LAK on r²SCAN geometries run on InGaZnO₄ (amorphous, quench rate = 3 K/ps), In atom (neighbours O at 2.05, 2.09, 2.18, 2.24 and 2.25 Å; nearest metal In at 3.13 Å; 2.4 Å from the defect) at an O vacancy (charge +1; the missing O was bonded to 2 In and 1 Ga; nearest metals Ga at 1.7 Å, In at 1.9 Å, In at 2.4 Å, Zn at 3.2 Å and Zn at 3.3 Å) (remark: a learned potential made the glass; this form is never the stable one in HSE06) finished: spin-up minus spin-down s-electron count in the atomic PAW sphere = -0.001 electrons, p contribution to the atom's net spin in its projector augmented-wave (PAW) sphere = -0.001 electrons, net spin of d character in the atom's projector augmented-wave sphere = 0.001 electrons